Computed values

According to PET-MAD-S 1.6 (machine-learned potential), B20 CoSi (P213) (-1.5% biaxial strain in the (001) plane) has a cell volume per atom of 10.3 Å³/atom.
At the DFT (PBEsol) level, GeTi2O6 (#5) (remark: doubtful) shows a m_h* (harmonic average over directions) of 2.689 mₑ.